According to SCAN+rVV10, a neutral Ta vacancy in Ta2O5 (Cmcm) (42-atom cell) has a net spin moment of the cell of 3 μB and a largest spin moment on one atom of 0.492 μB.

According to r2SCAN+D3(BJ), a Te_Cl^{0} center in SbTeCl (P3m1) (supercell of 27 atoms) has a net spin moment of the cell of 1 μB and a largest spin moment on one atom of 0.305 μB.